Formula & Space group & Case & Functional & Result \\
\hline
KBa3Sn5SbO16 & P2_1/m, No. 11 & - & r²SCAN & shear modulus 33 GPa; Young's modulus 88 GPa \\
AgCuO2 & I4_1/a, No. 88 & temperature: 300 & r²SCAN+U & lattice thermal conductivity in its best direction at 300 K by the Boltzmann equation in r2SCAN+U 4.56 W/(m K); mean lattice thermal conductivity with one isotope of each element at 300 K by the Boltzmann equation in r2SCAN+U 4.16 W/(m K); share of the heat-carrying phonons' scattering that is by four-phonon collisions at 300 K by the Boltzmann equation in r2SCAN+U 12.5 %; free path beyond which half of the heat is carried at 300 K by the Boltzmann equation in r2SCAN+U 8.1 nm; lattice thermal conductivity along a at 300 K by the Boltzmann equation in r2SCAN+U 3.91 W/(m K); lattice thermal conductivity along b at 300 K by the Boltzmann equation in r2SCAN+U 3.91 W/(m K) \\